compound & system & theory & remark & binding energy of occupied level 37, counted from the highest, with levels of like energy grouped [eV] & binding energy of occupied level 38, counted from the highest, with levels of like energy grouped [eV] & binding energy of occupied level 39, counted from the highest, with levels of like energy grouped [eV] \\
\hline
gaseous Fe(acac)2 & name: bis(acetylacetonato)iron & G0W0@ωB97X-D3(BJ)//ωB97X-D3(BJ) & not checked against measurements & 23.8 & 24.5 & 31.3 \\